With PBEsol ΔSCF on r²SCAN+rVV10 geometries, we obtain for a C atom (bonded to 3 H and C; one of 3 alike) of intact adsorbed AlEt3 on am-SiO2 with a surface concentration of 4.1 Si-CH3 moieties per nm² (areal coverage of 0.69 per square nanometer) (remark: its lab check passed, but had no case like this; one small patch, and a learned potential made the glass; at best metastable, as a reacted form is lower) a core-level C 1s binding energy (from the vacuum level of the adsorbate-free surface, calibrated to one measured line) of 288.81 eV.